First-principles data

Task: estimate the CHGNet 0.3.0 (machine-learned potential) result for CuInTe2 [I-42d] (+3.6% shear strain between [110] and [001]) (remark: without LO-TO splitting).
Answer: ω<sub>max</sub>(Γ) 142 cm-1

Q: What does r2SCAN meta-GGA give for ordered In<sub>0.5</sub>Al<sub>0.5</sub>N [P3m1] (-0.8% strain applied along the [1-100] axis)?
A: The lowest q = 0 optical phonon frequency ν<sub>opt</sub> (minus sign if imaginary) is 149.9 cm-1, the lattice thermal conductivity at 300 K, averaged over x, y and z is 93.06 W/m·K, the lattice thermal conductivity perpendicular to the c axis at 300 K is 102.2 W/m·K, the κ<sub>L</sub> along the c axis at 300 K is 74.69 W/m·K and the isotropic average of the lattice thermal conductivity tensor at 300 K in the absence of isotopic disorder is 94.07 W/m·K.

Q: What does HSE06 hybrid DFT give for Ti6Mn3Al2Tl [Cmmm] (remark: without LO-TO splitting)?
A: The ω<sub>max</sub>(Γ) is 357 cm-1.

Task: estimate the PET-OMAD-S (machine-learned potential) result for V<sub>3</sub>SnN [Pm-3m] (remark: without LO-TO splitting).
Answer: ω<sub>max</sub>(Γ) 657 cm-1

Q: What does HSE06 hybrid DFT give for Y<sub>3</sub>Cu [P4/mmm]?
A: The electronic density of states near the Fermi level (within about 0.2 eV) is 1.009 states/eV per atom and the mean Fermi velocity ⟨v<sub>F</sub>⟩ is 2.846 10⁵ m/s.

Task: estimate the MACE-MPA-0 (machine-learned potential) result for Sr2Mo4SiGe3C2 [I4mm].
Answer: shear modulus (VRH average) 58.93 GPa, isotropic Young's modulus in the Voigt–Reuss–Hill (VRH) scheme 153.3 GPa, ω<sub>max</sub>(Γ) of the simulation cell 566.7 cm-1, energy relative to the composition-weighted average of SrMo<sub>2</sub>Si<sub>2</sub>C and SrMo<sub>2</sub>Ge<sub>2</sub>C in their P4/mmm forms -1.534 meV/atom, Poisson's ratio (Voigt–Reuss–Hill average) 0.301 and polycrystalline longitudinal elastic wave velocity v<sub>l</sub> 5.566 km s⁻¹

Task: estimate the DFT-LDA result for Sc<sub>2</sub>SnSe [R-3m].
Answer: electronic density of states near the Fermi level (within about 0.2 eV) 0.692 states/eV per atom and mean Fermi velocity ⟨v<sub>F</sub>⟩ 3.002 10⁵ m/s

Task: estimate the HSE03 result for MoNiAl<sub>2</sub> [Fm-3m].
Answer: cell volume per atom 13 Å^3/atom

Task: estimate the r2SCAN+D3(BJ) result for Cs<sub>2</sub>CaI<sub>4</sub> [I4/mmm].
Answer: calculated energy band gap 4.2 eV

Q: What does r2SCAN meta-GGA give for Mg2Pd [I4/mmm]?
A: The lowest q = 0 optical phonon frequency ν<sub>opt</sub> (minus sign if imaginary) is 167.9 cm-1, the 300 K lattice-scattering resistivity in the basal plane is 4.812 μΩ cm, the 300 K lattice-scattering resistivity along c is 5.473 μΩ cm, the electron-phonon coupling strength λ is 0.223 and the average distance an electron travels between collisions at 300 K is 21.45 nm.

Q: What does r2SCAN meta-GGA give for Zn<sub>5</sub>Tl<sub>2</sub>S<sub>8</sub> [I-4m2] (lattice fixed to that of Zn<sub>5</sub>In<sub>2</sub>S<sub>8</sub>)?
A: The mean nearest-neighbour distance is 2.338 Å and the mean Tl-site bond distance (CN = 4) is 2.530 Å.

Q: What does rVV10 give for tetradymite (Bi<sub>2</sub>Te<sub>2</sub>S) [R-3m] (shear strain of +3.38% between the [1-100] and [0001] directions)?
A: The E<sub>strain</sub> is 2.062 meV/atom and the shear stress τ is 0.545 GPa.